DFT results

CoNiZnGa (I4̄m2) was studied in r2SCAN, where its formation energy per atom equals -0.2 eV/atom.

Within HSE06, ordered MgSe₀.₄Te₀.₆ (I4̄m2) is found to have an electron effective mass m* of 0.20 m0.

chalcopyrite copper gallium ditelluride (+2% uniaxial strain along [100]) was studied in PET-OMat-S (machine-learned potential), where its mean atomic volume equals 28 A^3/atom.

Within PBEsol, KAgCdS₂ (P2/c) (remark: without LO-TO splitting) is found to have a highest-frequency Γ mode without LO–TO splitting of 346 1/cm.